Computed values

1. 3C-SiC (F-43m), Mo on Si's site, 3C polytype, charge 0, spin 1, about Td symmetry, nucleus: Si with 4 C at 1.89 Å, 4.36 Å from the atom with the most spin, mean of 6 alike: r2SCAN on HSE06 geometries (remark: the isotropic part lacks core polarization) isotropic hyperfine interaction with the ²⁹Si nucleus -1.07 MHz, anisotropic ²⁹Si hyperfine constant b (A∥ = a + 2b) -0.18 MHz
2. amorphous SiO2 with 2.1 OSiMe3 and 2.1 OH per nm², etch step (*O)3Si(OSi(CH3)3) + HF(g) + H2O(g) → (*O)2SiF(OSi(CH3)3) + *OH + H2O(g) (HF breaking the Si-O back bond, with H2O as the proton's relay), at the Si that starts bonded to O at 1.59, O at 1.61, O at 1.65 and O at 1.65 Å, whose 1.61 Å bond breaks, 1.45 nm² cell: RPBE//r2SCAN+rVV10 (remark: not checked against measurements; one patch of a glass that a learned potential made; one site of one small amorphous model) total binding energy of the two coadsorbed reactants relative to the free molecules and surface (negative if bound) -0.34 eV, ΔE_rxn with reactants and products at infinite separation 0.32 eV, energy of the separated products relative to the separated reactants for the best site found -1.66 eV, reaction energy before product desorption (relative to isolated reactants) 0.19 eV